Calculated properties

We ran rev-vdW-DF2 on AlH2(Me-amd) adsorbed on Al-terminated Ni2Al3(10-11) (Me-amd: N,N'-dimethylacetamidinate) and found that its shortest bond from adsorbate Al to surface Al is 2.54 angstrom, its d_min(N–Al), adsorbate N to surface Al is 2.00 angstrom, its d_min(C–Al), adsorbate C to surface Al is 2.08 angstrom, its d_min(H–Al), adsorbate H to surface Al is 1.75 angstrom, its Al-N bond length of the adsorbed species is 2.00 angstrom and its maximum C–N bond distance in the adsorbate is 1.52 angstrom.

We ran rev-vdW-DF2 on AlH(CH3)2 adsorbed on Al-terminated θ-CuAl2(001) precovered with 1.1 iPr-amd per nm² (1.83 nm² cell, iPr-amd: N,N'-diisopropylacetamidinate) and found that its shortest bond from adsorbate Al to surface Al is 2.77 angstrom, its d_min(H–Al), adsorbate H to surface Al is 1.74 angstrom, its maximum Al–C bond distance in the adsorbate is 1.99 angstrom and its Al-H bond length of the adsorbed species is 1.73 angstrom.

When AlH2Cl at Al-terminated ZrAl3(110) (D0₂₃ phase) is calculated with rev-vdW-DF2, the shortest bond from adsorbate Al to surface Al is 2.64 angstrom, the d_min(Al–Zr), adsorbate Al to surface Zr is 2.86 angstrom, the d_min(H–Al), adsorbate H to surface Al is 1.75 angstrom, the Al-Cl bond length of the adsorbed species is 2.15 angstrom and the Al-H bond length of the adsorbed species is 1.79 angstrom.